Simulation summary

## ordered ZnS₀.₂₅Se₀.₇₅ (space group Pc, monoclinic)
HLE17 results
calculated energy gap: 2.39 eV

## HgMoZr₂ (space group P4/mmm, tetragonal), at the lattice parameters of MgZr₂Mo
revTPSS results
calculated energy gap: 0.00 eV

## B₄VW (space group Pmmm, orthorhombic), +2% [100] uniaxial strain, lateral dimensions fixed
r2SCAN results
calculated energy gap: 0.00 eV

## MnO₆Pb₂W (space group C2/m, monoclinic), 120° spin spiral
LDA results
calculated energy gap: 0.00 eV

## Zn3Pb2S4Se (space group I-4m2)
r2SCANh results
calculated energy gap: 0.60 eV

## Hf₂N₅V₃ (space group P6̄m2, hexagonal), at the lattice parameters of Nb₂V₃N₅
HSE06 results
calculated energy gap: 0.00 eV

## Hf₄N₄Zr (space group I4/m, tetragonal)
r2SCAN+SOC results
calculated energy gap: 0.00 eV

## Cs₃O₄Tc (space group I4̄2m, tetragonal)
r2SCAN0 results
calculated energy gap: 3.13 eV

## Ga8As3Sb5 (space group P3m1)
PBEsol results
calculated energy gap: 0.00 eV

## BaBiHgRb (space group F4̄3m, cubic)
PBEsol results
calculated energy gap: 0.62 eV

## Mo₂Ni₅Rh (space group Amm2, orthorhombic)
HSE06 results
calculated energy gap: 0.00 eV

## NiO₈PdSn₂ (space group Imm2, orthorhombic)
TM results
calculated energy gap: 0.00 eV

## Au₂GeS₂Se₂Sr (space group P1, triclinic)
HSE12s results
remark: doubtful: the cells may differ in a second way, such as a distortion that only some of them made, so their differences needn't come from the stated change
calculated energy gap: 2.41 eV

## Ir₄MgSc (space group F4̄3m, cubic), at the lattice parameters of MgYIr₄
r2SCAN results
calculated energy gap: 0.00 eV

## AlCu₆Zr (space group P4/mmm, tetragonal), at the lattice parameters of ZrPt₆Al
LDA results
calculated energy gap: 0.00 eV

## Cl₆Cu₂InTl (space group R3̄, rhombohedral), -2.25% uniaxial deformation along [112̄0]
PBEsol results
calculated energy gap: 1.18 eV

## CoMgRhZr (space group P4̄2m, tetragonal)
HSEsol+SOC results
calculated energy gap: 0.00 eV

## SeSn₃Te₂ (space group P3̄m1, trigonal), P3m1-ordered, unlike-pair fraction 17%
PBEsol results
calculated energy gap: 0.00 eV

## Cd4SeTeS2 (space group Amm2), -1.6% biaxial strain in the (100) plane
PBEsol results
calculated energy gap: 0.43 eV

## B₂NiO₄ (space group C2/c, monoclinic), ↑↓↑↓ spin order
PBE0-1/3 results
calculated energy gap: 7.58 eV

## HfNi₄S₄ (space group I4̄2m, tetragonal), biaxial ε∥ = -0.5%, (110) plane
r2SCAN results
calculated energy gap: 0.00 eV

## Bi₂Se (space group P3̄m1, trigonal), applied [112̄0]–[11̄00] shear of +1.5%
HSE06+D3(BJ) results
calculated energy gap: 0.00 eV

## C₄H₄GaI₃N₂ (space group P1̄, triclinic), biaxial ε∥ = -0.8%, (001) plane
HSE12s+SOC results
calculated energy gap: 3.18 eV

## O₁₂Pb₂W₂Y₂Zn (space group R3̄, rhombohedral), biaxial ε∥ = -0.5%, (0001) plane
PBE0 results
calculated energy gap: 4.55 eV

## Mg2GaBiO6 (space group R3)
TPSSh results
calculated energy gap: 2.21 eV

## AgAu₂CuSn₂ (space group Immm, orthorhombic), +1% uniaxial deformation along [100]
PBEsol results
calculated energy gap: 0.00 eV

## SeSnTe (space group C2/m, monoclinic)
PBEsol results
calculated energy gap: 0.00 eV

## KScO2 (space group P63/mmc), at 10 GPa
DSH results
calculated energy gap: 7.20 eV

## CCrN₂V₂ (space group Fmmm, orthorhombic), biaxial ε∥ = -0.5%, (001) plane
PBEsol results
calculated energy gap: 0.00 eV

## ordered W₀.₇₅Mo₀.₂₅O₃ (space group Pmm2, orthorhombic)
HSE06@PBE results
calculated energy gap: 1.99 eV

## C₆H₈Al₂O₄ (space group P1̄, triclinic), at 6 gigapascals
LDA results
calculated energy gap: 2.35 eV

## AsPb (space group C2/m, monoclinic), -4.5% uniaxial deformation along [001]
optB88-vdW results
calculated energy gap: 0.00 eV